Calculated properties

Compound, Case, Method, Remark, 0 K dissociation energy [eV]
gas-phase dissociation CF2Cl2⁻ (much stretched) → CFCl2 + F⁻, -, ωB97M-V//ωB97X-D3(BJ), not checked against measurements, 2.23
the gas-phase dissociation TaCl3Br⁺ → TaCl2Br + Cl⁺, -, ωB97M-V//ωB97X-D3(BJ), not checked against measurements; a ground state's spin is unsure, 10.23
CuF(OH)⁻(g) → CuF(g) + OH⁻(g), -, ωB97M-V//ωB97X-D3(BJ), not checked against measurements; the double hybrid and the other functionals disagree, 4.05
gas-phase dissociation MgHEt⁺ → MgEt⁺ + H, -, ωB97M-V//ωB97X-D3(BJ), not checked against measurements, 1.38
gas-phase Cl-loss channel [HfClBr]⁺ → [HfBr]⁺ + Cl, -, ωB97M-V//ωB97X-D3(BJ), not checked against measurements; spin-contaminated, 4.61
gas-phase dissociation BMe2(NCO)⁺ → BMe2⁺ + NCO, -, ωB97M-V//ωB97X-D3(BJ), not checked against measurements, 1.85
the gas-phase dissociation ScOCl⁻ → ScO + Cl⁻, -, ωB97M-V//ωB97X-D3(BJ), not checked against measurements, 2.50
Co(O)H⁺(g) dissociating from its rearranged geometry to CoO(g) and H⁺(g), -, ωB97M-V//ωB97X-D3(BJ), "not checked against measurements; unsure, as CCSD(T) disagrees", 9.49
gas-phase dissociation RuCpEt(CO)⁻ (rearranged) → RuCp(CO) + C2H5⁻, -, ωB97M-V//ωB97X-D3(BJ), not checked against measurements, 3.89
gas-phase dissociation BeMe⁻ → Be + CH3⁻, -, ωB97M-V//ωB97X-D3(BJ), not checked against measurements, 2.70
gas-phase dissociation SnMe3(acac)⁻ → SnMe3 + acac⁻, acac: acetylacetonato, ωB97M-V//ωB97X-D3(BJ), not checked against measurements, 0.76
gas-phase Br-loss channel [PtBr(CO)]⁺ → [Pt(CO)]⁺ + Br, -, ωB97M-V//ωB97X-D3(BJ), not checked against measurements, 1.94
the gas-phase dissociation GaMe2(OtBu)⁺ → GaMe2 + OtBu⁺ (rearranged), -, ωB97M-V//ωB97X-D3(BJ), not checked against measurements, 1.44
AlCl⁻ + H2O dissociation channel of gas-phase AlCl(OH2)⁻ (a loose complex of fragments), -, ωB97M-V//ωB97X-D3(BJ), not checked against measurements, 0.37
the gas-phase dissociation MgCp(SH)⁻ → MgCp + SH⁻, -, ωB97M-V//ωB97X-D3(BJ), not checked against measurements, 1.64
the gas-phase dissociation SbO2(OH)⁻ → SbO(OH)⁻ + O, -, ωB97M-V//ωB97X-D3(BJ), not checked against measurements, 3.76
gas-phase dissociation Ga(OEt)3⁺ → Ga(OEt)2 + OEt⁺ (rearranged), -, ωB97M-V//ωB97X-D3(BJ), not checked against measurements, 0.87
gas-phase fragmentation of the FeI2(CO)⁻ anion to I⁻ and neutral FeI(CO), -, ωB97M-V//ωB97X-D3(BJ), not checked against measurements, 2.06
gas-phase F-loss channel [WF4Cl]⁺ → [WF3Cl]⁺ + F, -, ωB97M-V//ωB97X-D3(BJ), not checked against measurements, 4.41
gas-phase dissociation Ru(CO)2(CNMe)⁺ → Ru(CO)2 + CNMe⁺, CNMe: methyl isocyanide, ωB97M-V//ωB97X-D3(BJ), "not checked against measurements; unsure, as CCSD(T) disagrees", 6.96
the gas-phase dissociation FCN⁺ → CN + F⁺, parent molecule: cyanogen fluoride, ωB97M-V//ωB97X-D3(BJ), "not checked against measurements; unsure, as CCSD(T) disagrees", 9.88
gas-phase dissociation SiEt(OMe)2⁺ → Si(OMe)2⁺ + C2H5, -, ωB97M-V//ωB97X-D3(BJ), not checked against measurements, 4.24
GeHFCl2⁺ → Cl⁺ + GeHFCl in the gas phase, -, ωB97M-V//ωB97X-D3(BJ), not checked against measurements, 5.60
gas-phase dissociation ZnMe2(NH3)⁺ → ZnMe(NH3)⁺ + CH3, -, ωB97M-V//ωB97X-D3(BJ), not checked against measurements, 0.40
NH2 elimination from gaseous TiCl(NH2)⁺ yielding TiCl⁺, -, ωB97M-V//ωB97X-D3(BJ), not checked against measurements, 3.76
gas-phase dissociation HfCl3(NEt2)⁻ → HfCl2(NEt2)⁻ + Cl, -, ωB97M-V//ωB97X-D3(BJ), not checked against measurements, 5.15
the gas-phase dissociation InBr3(PMe3)⁺ (in loosely held pieces) → InBr2(PMe3)⁺ + Br, -, ωB97M-V//ωB97X-D3(BJ), not checked against measurements, 0.92
the gas-phase dissociation Zn(SiMe3)2⁻ → Zn(SiMe3)⁻ + SiMe3, -, ωB97M-V//ωB97X-D3(BJ), not checked against measurements, 2.01
CF2ClBr⁺ → F⁺ + CFClBr in the gas phase, -, ωB97M-V//ωB97X-D3(BJ), not checked against measurements, 11.38
gas-phase dissociation ZnMe(OCH2CF3)⁺ → Zn(OCH2CF3)⁺ (rearranged) + CH3, -, ωB97M-V//ωB97X-D3(BJ), not checked against measurements, 1.92
gas-phase dissociation InMe(SMe)⁺ → InMe + SMe⁺, -, ωB97M-V//ωB97X-D3(BJ), not checked against measurements, 4.43
the gas-phase dissociation SnH2(CF3)⁻ → SnH2 + CF3⁻, -, ωB97M-V//ωB97X-D3(BJ), not checked against measurements, 2.50